We ran PBEsol on BAlAsSb (space group P3m1) (remark: without LO-TO splitting) and found that its highest phonon wavenumber at q = 0 (without LO–TO splitting) is 539 1/cm.